When polar orthorhombic (Pca21) HfO2 with Mg on 6.25% of the cation sites and W on 6.25% of the cation sites (stress-free, one quasi-random Hf28Mg2W2O64 cell) is calculated with r²SCAN+rVV10, the effective coordination number of Mg is 6.1, the mean bond length of Mg is 2.136 Å, the effective coordination number of Hf is 6.7, the mean bond length of Hf is 2.125 Å, the effective coordination number of W is 6.4 and the mean bond length of W is 1.970 Å.